Crystal, Space group, Theory, Remark, Excess enthalpy over a mechanical mixture of Fmm2 Na3SbS2Se2 and Fmm2 K3SbS2Se2 [meV/atom]
KNa2SbS2Se2, Fmm2, HSE, doubtful: it includes the strain energy of another functional's geometry, -20.67
K2NaS2SbSe2, Fmm2, WC, doubtful: it includes the strain energy of another functional's geometry, -1.050